Computed values

1. F/a-Al2O3 at 7.2 F atoms nm⁻², surface Al atom (bonded to F and 4 O, and to Br of the adsorbate; 1.8 Å below the adsorbate-free surface's top heavy atom) beside intact adsorbed HBr, coverage 0.90 × 10¹⁴ cm⁻²: r2SCAN+rVV10 (remark: one small patch, and a learned potential made the glass; the surface is metastable, as it has a lower form; a bond of the surface opens) bond distance R(Al–F) 1.81 Å, shortest Al-O bond distance 1.82 Å, maximum Al–O bond length 2.07 Å, distance from surface Al to the bonded Br atom of the adsorbate 2.65 Å